Simulation summary

Q: What does PBE0-D3(BJ)//ωB97X-D3(BJ) give for the NH3⁺ + W(CO)3 + 2e⁻ fragmentation channel of gas-phase W(CO)3(NH3) under electron impact (remark: not checked against measurements)?
A: The thermochemical threshold energy at 0 K is 11.64 eV.

Q: What does ωB97M-V//ωB97X-D3(BJ) give for the gas-phase dissociative ionization e⁻ + IrMe(CO)2 → IrMe(CO)⁺ + CO + 2 e⁻ (remark: not checked against measurements)?
A: The thermochemical threshold energy at 0 K is 9.75 eV.

Task: estimate the r2SCAN-D4//ωB97X-D3(BJ) result for dissociative electron capture by gaseous TaH4 to give TaH3 + H⁻ (remark: not checked against measurements).
Answer: thermochemical threshold energy at 0 K 2.26 eV

Q: What does PBE0-D3(BJ)//ωB97X-D3(BJ) give for the gas-phase dissociative ionization e⁻ + Mo(O)Me → MoMe⁺ + O + 2 e⁻ (remark: not checked against measurements)?
A: The thermochemical threshold energy at 0 K is 13.15 eV.

Q: What does CCSD(T)//ωB97X-D3(BJ) give for the CO⁺ + Ru(C4H6) + 2e⁻ fragmentation channel of gas-phase Ru(C4H6)(CO) under electron impact (ligand: butadiene) (remark: not checked against measurements; some of this molecule's thresholds have a large triples correction)?
A: The thermochemical threshold energy at 0 K is 16.22 eV.

Q: What does r2SCAN-D4//ωB97X-D3(BJ) give for the gas-phase dissociative electron attachment e⁻ + CoCl2(NCMe) → CoCl(NCMe)⁻ (rearranged) + Cl (NCMe: acetonitrile) (remark: not checked against measurements; a ground state's spin is unsure)?
A: The thermochemical threshold energy at 0 K is 2.41 eV.

Q: What does r2SCAN-D4//ωB97X-D3(BJ) give for the gas-phase dissociative ionization e⁻ + P(OEt)2 → P(OEt) + OEt⁺ (rearranged) + 2 e⁻ (remark: not checked against measurements)?
A: The thermochemical threshold energy at 0 K is 9.80 eV.

Task: estimate the PBE0-D3(BJ)//ωB97X-D3(BJ) result for the gas-phase dissociative ionization e⁻ + Ti(NH2)(NMe2) → Ti(NH2) + NMe2⁺ + 2 e⁻ (remark: not checked against measurements; a structure keeps a stray imaginary mode; a ground state's spin is unsure; the ion is taken intact, though it has a lower isomer).
Answer: thermochemical threshold energy at 0 K 12.12 eV